Simulation summary

cubic CSe$_2$ (Pa$\bar{3}$), at 3 GPa by HSE06 (remark: doubtful) -> electron band mass 1.25 m0
MoW3S7Te (P3m1) by GFN1-xTB (tight binding) (remark: doubtful: it relaxed to a cell whose proportions differ from the given one's by over 8%) -> electron band mass 0.89 m0
cubic BeHg$_3$S$_4$ (P$\bar{4}$3m), at 2 GPa by rMGGAC -> electron band mass 0.18 m0
rhombohedral Pb$_4$SnSe$_3$Te$_2$ (R3m) by LDA (remark: doubtful: the gap is so narrow that the bands may be inverted) -> electron band mass 0.11 m0
Zn2Cd2S2SeTe (Aem2) by r²SCAN -> electron band mass 0.13 m0
monoclinic SnWO$_5$ (C2), +3% uniaxial strain along [010] by r²SCAN -> electron band mass 1.37 m0
tetragonal Sr$_2$Lu$_2$O$_5$ (P4/mmm) by r²SCAN -> electron band mass 0.39 m0
Rb2TeSeS4 (P1), -2.4% uniaxial strain along [001] by r²SCAN+D3(BJ)-ATM -> electron band mass 0.91 m0
monoclinic C$_{24}$H$_{28}$N$_2$O$_4$ (C2/c) by SCC-DFTB+LJ (tight binding) -> electron band mass 5.21 m0
rhombohedral MgSc$_2$SiSe$_6$ (R$\bar{3}$) by LDA (remark: doubtful) -> electron band mass 0.18 m0
InSeO₃H (P1̄) by r²SCAN -> electron band mass 0.63 m0
SrCu3Si4O12 (Im-3) by PBEsol (remark: doubtful) -> electron band mass 6.53 m0
trigonal K$_3$Cl$_2$Br (P$\bar{3}$m1) by LDA -> electron band mass 0.39 m0
triclinic Nb$_2$O$_5$ (P$\bar{1}$), at 4 GPa by rev-vdW-DF2 -> electron band mass 0.96 m0; vs experimental value: Nb2O5 (α): electron mass 4 m_e (oxygen-deficient, n-type, Seebeck effect)
trigonal H$_8$TiN$_2$F$_6$ (P$\bar{3}$m1) by HSE06+D3 (remark: doubtful) -> electron band mass 9.13 m0
SnPt3S8 (C2/m), +1.2% biaxial strain in the (100) plane by rev-vdW-DF2 -> electron band mass 0.37 m0
cubic HfSi$_5$N$_8$ (F$\bar{4}$3m) by LDA (VWN) -> electron band mass 0.50 m0
C8H18N2Te4 (C2/m) by rVV10 -> electron band mass 1.22 m0
beta-WO$_3$ (Pbcn), at 12 GPa by r²SCAN (remark: doubtful: the result may have an error that comes from the set-up or the analysis) -> electron band mass 0.47 m0; vs experimental value: WO3 (P21/c) at ambient pressure: electron mass 0.9 m_e (298 K, approximate value)
PbSn4O9 (C2) by SG4 -> electron band mass 1.56 m0
monoclinic KAgGe$_2$H$_6$ (Pm) by vdW-DF3-opt2 (remark: doubtful: it relaxed to a cell whose proportions differ from the given one's by over 8%) -> electron band mass 0.79 m0
tetragonal CsCuC$_2$ (P4/mmm), on the lattice of RbCuC2 by PBEsol -> electron band mass 0.40 m0
hexagonal KBeP (P6$_3$/mmc) by PBEsol -> electron band mass 0.42 m0
triclinic C$_{10}$H$_6$I$_6$N$_2$O$_2$ (P$\bar{1}$) by HSE06+D3(BJ) (remark: doubtful) -> electron band mass 3.71 m0